Calculated properties

DFT-r2SCAN gives Ti2MnRh3 [Cmmm] a magnetisation of 0.61 T and a spin polarisation at Fermi level of -27 %.